Computed values

Q: What does TASK give for a V_O–2H complex near the a-SiO2/β-Ga2O3(-201) interface (1.0 Å from interface 1 on the β-Ga2O3 side) (remark: one site in one model; shallow levels aren't counted; the passivant doesn't stay bonded at the defect; includes a wider rearrangement of the stack; its depth differs with its charge)?
A: The thermodynamically stable charge state with Fermi level at the valence band edge of β-Ga2O3 is 4 e and the most stable charge state q with Fermi level at the conduction-band minimum of β-Ga2O3 is 0.00 e.

Task: estimate the TASK result for a vacant oxygen site near the boundary between amorphous Al2O3 and the (-201) face of β-phase Ga2O3 (distance to interface 1 = 3.1 Å, in a-Al2O3, Al coordination number 3) (remark: one site in one model; shallow levels aren't counted; a lower structure may be missing).
Answer: thermodynamically stable charge state with Fermi level at the valence band edge of β-Ga2O3 2 e and most stable charge state q with Fermi level at the conduction-band minimum of β-Ga2O3 0.00 e